* non-crystalline InGaZnO4, O atom (neighbours In at 2.07 Å (which has 5 O), In at 2.14 Å (6 O), In at 2.17 Å (6 O)), defect-free, melt-quenched sample 8, broadened by 1 eV, energy scale aligned to the experimental peak of ZnO: LAK with a full core hole on r²SCAN geometries (remark: not checked against measurements; a learned potential made the glass) peak cross-section of the O K-edge absorption (1st of 2 peaks) 1.00 Mb, peak cross-section of the O K-edge absorption (2nd of 2 peaks) 0.77 Mb